compound; space group; system; theory; remark; electron affinity [eV]
MgCdSSe; P3m1; (11-20) surface, 10.4 Å film; DFT (r2SCAN); -; 3.74
PbCdBr2I2; #12; nanosheet, 4L; rVV10; -; 4.31
NbCrTe5; #11; (0 1 0)-oriented surface, film thickness 9.3 Å; hybrid DFT (HSE06); doubtful; 4.90
In2Ga6Se7S; #8; nanosheet, 1-layer slab; PBEsol+D3(BJ); doubtful; 3.83
MoSSe; #58; nanosheet, 2L; MVS; -; 4.20
SnGe2; Imma; (001) surface, 12.0 Å film, hydrogen-capped; HSEsol; doubtful: this k-mesh is coarse for a metal; 3.86
MgCd2S2Te; P3m1; (11-20) surface, 8.5 Å film; HISS+SOC; -; 3.53
BaAg2GeS4; #23; (0 0 1)-oriented surface, film thickness 15.9 Å; DFT-PBEsol; -; 3.83
Sr2MgS3; #164; (10-10)-oriented surface, film thickness 14.0 Å; TASK; -; 1.08
plumboselite (Pb3SeO5); #36; nanosheet, 2L; HISS; -; 2.04
In2Al2AsSb3; #156; (11-20)-oriented surface, film thickness 6.6 Å; DFT (r2SCAN); -; 4.36
CBiO3; #166; nanosheet, 2L; DFT (LDA); -; 3.66
Ge9C; -; (010) film, about 8 Å thick; DFT (r2SCAN); -; 4.60
K2SnBr4; #12; (1 0 0)-oriented surface, film thickness 12.4 Å; optB88-vdW; -; 3.59
LiSr2RuO6; #87; (1 0 0)-oriented surface, film thickness 5.4 Å; hybrid DFT (HSE06); -; 4.18
KBiO2; C2/c; (100) surface, 9.6 Å film; hybrid DFT (HSE06); -; 2.71